{"formula": "yttrium scandium antimonide (Y3ScSb2)", "sg": "Immm", "xc": "r²SCAN+rVV10", "resistivity times mean free path along worst axis [×10⁻¹⁶ Ω m²]": 31.4, "spin polarisation of current [%]": 30}
{"formula": "Mg3Ni6Si5", "sg": "Pmmn", "xc": "DFT-r2SCAN", "resistivity times mean free path along worst axis [×10⁻¹⁶ Ω m²]": 23.4}
{"formula": "intermetallic Ba2Pd2Cu", "sg": "Immm", "xc": "DFT-r2SCAN", "resistivity times mean free path along worst axis [×10⁻¹⁶ Ω m²]": 43.9}
{"formula": "intermetallic MgTi2Ir2", "sg": "P4/mbm", "xc": "DFT-r2SCAN", "resistivity times mean free path along worst axis [×10⁻¹⁶ Ω m²]": 15.0}